Computed values

compound, space group, theory, energy of mixing from SiS2 and SiO2 in the I-42d structure [meV/atom]
Si₂SO₃, C2, RPA@r²SCAN, 61.64